Calculated properties

Formula & Space group & System & Method & Remark & Result \\
\hline
HCl adsorbate on a clean TiN(100) substrate & - & coverage 0.86 per nm², reacted: split into Cl (on Ti) and H (on Ti), 1 Cl-H bond opened & r²SCAN+rVV10 & - & shortest Cl-Ti bond length between adsorbate and surface 2.33 angstrom; shortest H-Ti bond length between adsorbate and surface 1.75 angstrom \\
the reaction Al(CH3)Cl2* → AlCl2* + CH3* on Al-terminated Al3Ta(110) & - & - & rev-vdW-DF2 & this method puts whole depositions too far uphill & energy change of the surface reaction, each species adsorbed on its own 0.65 eV \\
reaction Ru(PhEt)(chd)* → Ru(cyclo[C(CH2CH2)CHCHCHCHCH])(chd)* + H* on Ru(10-15) & - & PhEt: ethylbenzene, chd: 1,3-cyclohexadiene & harmonic transition-state theory on RPBE//rev-vdW-DF2 & a bond is so stretched that an adsorbate may be little more than its pieces & lg(k$_{fwd}$/s⁻¹) at 200 °C 7.0; lg(k$_{fwd}$/s⁻¹) at 300 °C 7.9; lg(k$_{fwd}$/s⁻¹) at 400 °C 8.6; log10 of the reverse reaction rate per site in s⁻¹ at unit coverages and 300 °C 10.1 \\
cyclo[CCCHCHCHCH] adsorbed on Mo(321) & - & - & RPBE//rev-vdW-DF2 & the same calculation in rev-vdW-DF2 missed its lab check & reaction energy of formation from gaseous CH$_4$ and gaseous H$_2$ 6.81 eV \\
gaseous Ru(EtCp)Et(CO) & - & name: carbonyl(ethyl)(ethylcyclopentadienyl)ruthenium & r²SCAN-D4//ωB97X-D3(BJ) & not checked against measurements & vertical ionization energy 7.30 eV; adiabatic IE 6.88 eV; AEA with rearrangement upon electron attachment 0.77 eV; VDE (rearranged anion) 1.71 eV \\
Bi_2 on clean monoclinic HfO$_2$($\bar{1}$11) & - & most stable configuration found, no reaction with the surface & HSE06+D3(BJ)//r²SCAN+rVV10 & the same calculation in r2SCAN+rVV10 missed its lab check & average adatom–adatom binding energy per atom of the cluster, isolated-adatom reference (positive = attractive) 0.86 eV; energy cost of splitting off one atom as an isolated adatom 1.71 eV; per-atom atomisation energy of the adsorbed cluster into gas-phase atoms, leaving the clean slab 2.03 eV \\
dissociation of gaseous Zn(CF$_3$)$_2$ into Zn(CF$_3$) and CF$_3$ & - & - & r²SCAN-D4//ωB97X-D3(BJ) & not checked against measurements & dissociation energy at 0 K 2.81 eV \\
the gas-phase oxygen transfer WO3 + CO → WO2 + CO2 & - & - & PW6B95-D3(BJ) on a saddle from the learned potential OrbMol-v2 & not checked against measurements; DFT didn't confirm this saddle & E$_{el}$(TS) − E$_{el}$(separated reactants) for singlet step 2 of 2 -4.1 kJ/mol \\
CoCp2 adsorbed on bare Ti(0001) & - & coverage 0.84 per nm², intact & rev-vdW-DF2 & the same calculation in r2SCAN+rVV10 missed its lab check; the program warned about an electronic state; partly dissociated, with a bond stretched by over 18% & energy of adsorption, negative when adsorption is favorable -5.61 eV \\
second transition state in the aqueous cleavage of the Ge-Ge bond of GeH2(GeH3)-GeH3 (a cluster model of germanium) by water (helped by NH3) & - & 3 further explicit waters, etchant at 1 mol/L, direct path with no adduct; at this point: H transfer & ωB97M-V/SMD//B3LYP-D4 & - & q$_{IAO}$(central Ge) 0.66 e; IAO charge on the leaving Ge -0.06 e \\
the gas-phase dissociative electron attachment e⁻ + AlMe3(PH3) → AlMe2(PH3) + CH3⁻ & - & - & ωB97M-V//ωB97X-D3(BJ) & not checked against measurements & minimum energy thermochemically required for the reaction at 0 K 3.62 eV \\
Ta & Im$\bar{3}$m, #229 & isolated [100] wire in vacuum, 1.52 nm in diameter,, periodic cell containing 33 atoms & PBEsol + non-self-consistent spin-orbit coupling on rescaled r²SCAN geometries & a slightly lower magnetic state may exist & density of states at the Fermi level 1.21 states/(eV atom) \\
NiAl & Pm-3m & under a constant hydrostatic pressure of 4 GPa, in tension along [100], other stresses relaxed, stress and strain counted from the hydrostatic state & DFT-PBEsol & past the first instability in r2SCAN & true stress in tension at 40% strain 34.7 GPa; true stress in tension at 42.5% strain 37.5 GPa; true stress in tension at 45% strain 39.9 GPa; true stress in tension at 47.5% strain 42.1 GPa; true stress in tension at 50% strain 43.8 GPa; true stress in tension at 52.5% strain 45.2 GPa \\
a-InGaZnO (In:Ga:Zn = 3:1:2) & - & O atom (bonded to 4 In at 2.10 to 2.29 Å), quenched sample no. 1, free of defects & r²SCAN with semicore states & such values missed their lab check; a learned potential made the glass & C_Q(¹⁷O) 2.94 MHz \\
methylated a-SiO$_2$ (SiOCH model) with 2.8 Si-CH$_3$ and 1.4 OH per nm² & - & reaction [C4H12NSi]* + Ru(tmm)(CO)3 → [C4H12NSi]Ru(tmm)(CO)2* + CO (Ru(tmm)(CO)3 = tricarbonyl(trimethylenemethane)ruthenium) at a full inhibitor layer of bis(dimethylamino)dimethylsilane (bound by SiMe2(NMe2)2 + H* → SiC4H12N* + C2H7N; 0.7 per nm²), 1.45 nm² slab cell, gas phase at 10 Pa & transition-state theory on ωB97M-V//r²SCAN+rVV10 & not checked against measurements; one patch of a glass that a learned potential made; the slab may have a lower form; with estimated vibrations & Arrhenius activation energy for desorption of the gaseous product at 250 °C 0.16 eV; base-10 logarithm of the product desorption rate constant in s⁻¹ at 250 °C 12.4 \\
amorphous indium-zinc oxide (1:2 In:Zn) & - & O atom (bonded to 2 In and 2 Zn; 2.43 Å from the defect) at an O vacancy (charge +2; the missing O was bonded to 3 In and 2 Zn; nearest metals Zn at 2.2 Å, In at 2.4 Å, In at 2.4 Å, Zn at 2.4 Å and In at 2.6 Å) & DFT (r2SCAN) & not checked against measurements; a learned potential made the glass; without the cell's charged background, about 0.2 eV higher per unit of positive charge; with the core hole its sign may differ & O 1s XPS binding energy shift (initial-state approximation) referenced to the mean of all O sites in the defect-free film -0.10 eV; initial-state O 1s core-level binding energy shift relative to the same atom in the defect-free structure 0.51 eV \\